Relaxed structures from a DFT study of Cd on Al's site in Al8SbAs7 (F-43m)

They can include metastable forms and reference structures, such as a clean host or a free molecule. Learned potentials proposed many of the starting structures, and made any amorphous part.

A periodic cell (Al31As28CdSb4, net moment 1 μB), relaxed in DD-RSH-CAM with forces of up to 0.17 eV/Å left:
64
Lattice="0 11.485 0 -11.485 0 0 0 0 11.485" pbc="T T T"
As -2.894 2.89 0.014
As -8.596 8.592 0.014
Al -4.327 1.426 1.429
Al -1.475 4.346 1.445
Al -10.061 7.16 1.429
Al -7.14 10.012 1.445
Al -7.233 4.254 1.455
Al -4.246 7.24 1.501
Al -1.518 9.967 1.543
Cd -9.909 1.577 1.551
As -2.894 0.008 2.885
As -5.76 2.862 2.857
As -0.153 2.935 2.938
As -8.624 5.727 2.857
As -2.901 5.752 2.884
As -11.478 8.593 2.885
As -5.734 8.585 2.884
As -8.551 11.334 2.937
Al -7.24 1.468 4.243
Al -10.018 4.246 4.243
Al -1.472 1.434 4.338
Al -4.336 4.301 4.302
Al -7.185 7.151 4.302
Al -1.51 7.234 4.256
Al -10.053 10.014 4.337
Al -4.253 9.976 4.256
As -8.629 2.858 5.724
As -2.897 2.881 5.743
As -5.748 5.738 5.737
As -8.606 8.589 5.742
As -0.005 11.482 5.731
Sb -0.007 5.758 5.758
As -2.87 8.616 5.764
Sb -5.729 11.48 5.757
Al -10.061 1.426 7.163
Al -4.242 1.515 7.245
Al -1.51 4.25 7.233
Al -7.185 4.301 7.151
Al -9.971 7.244 7.245
Al -4.317 7.169 7.173
Al -7.236 9.976 7.232
Al -1.425 10.06 7.177
As -8.598 0.014 8.595
As -11.472 2.888 8.595
As -5.741 2.882 8.588
As -8.605 5.744 8.587
As -2.872 5.756 8.614
As -5.73 8.614 8.614
As -0.002 8.619 8.621
As -2.868 11.484 8.621
Al -7.149 1.444 10.022
Al -1.503 1.557 9.987
Al -10.043 4.337 10.022
Al -4.259 4.254 9.981
Al -7.232 7.226 9.981
Al -9.928 9.983 9.988
Al -1.433 7.172 10.062
Al -4.315 10.053 10.062
As -8.532 2.954 11.338
Sb -0.07 11.417 11.425
As -0.006 5.733 11.481
Sb -5.725 5.761 11.482
As -2.875 8.612 11.482
As -5.754 11.48 11.481

A periodic cell (Al31As28CdSb4, charge +1), relaxed in DD-RSH-CAM:
64
Lattice="0 11.485 0 -11.485 0 0 0 0 11.485" pbc="T T T"
As -2.895 2.901 0.023
As -8.587 8.593 0.022
Al -4.323 1.43 1.431
Al -1.478 4.375 1.442
Al -10.06 7.166 1.43
Al -7.116 10.013 1.441
Al -7.229 4.261 1.456
Al -4.239 7.253 1.5
Cd -9.916 1.577 1.56
Al -1.536 9.953 1.57
As -2.891 0.018 2.888
As -5.747 2.878 2.853
As -0.172 2.943 2.935
As -8.611 5.744 2.854
As -2.902 5.766 2.889
As -11.472 8.597 2.888
As -5.725 8.591 2.889
As -8.549 11.318 2.934
Al -7.239 1.508 4.23
Al -9.981 4.251 4.231
Al -4.332 4.317 4.308
Al -7.172 7.159 4.309
Al -1.511 7.253 4.259
Al -4.237 9.98 4.259
Al -1.474 1.432 4.351
Al -10.059 10.016 4.351
As 0.001 0.007 5.739
As -8.622 2.867 5.73
As -2.895 2.89 5.745
As -5.742 5.746 5.744
Sb -0.014 5.751 5.744
As -8.6 8.597 5.744
Sb -5.739 11.476 5.742
As -2.868 8.623 5.773
Al -10.057 1.433 7.164
Al -4.236 1.534 7.25
Al -7.174 4.315 7.158
Al -1.506 4.253 7.243
Al -4.314 7.177 7.179
Al -9.956 7.256 7.249
Al -7.235 9.984 7.241
Al -1.419 10.072 7.173
As -8.591 0.03 8.595
As -11.459 2.897 8.596
As -5.739 2.888 8.591
As -8.603 5.751 8.591
As -2.867 5.764 8.613
As -5.726 8.623 8.614
As -0.014 8.629 8.628
As -2.861 11.476 8.627
Al -7.142 1.452 10.03
Al -1.505 1.602 9.985
Al -10.038 4.348 10.03
Al -4.249 4.266 9.98
Al -7.222 7.239 9.98
Al -9.886 9.985 9.985
Al -1.43 7.172 10.067
Al -4.318 10.061 10.067
As -8.541 2.949 11.349
Sb -0.132 11.359 11.385
As -5.745 0.005 11.482
As -0.001 5.744 11.482
Sb -5.721 5.767 11.477
As -2.87 8.62 11.471
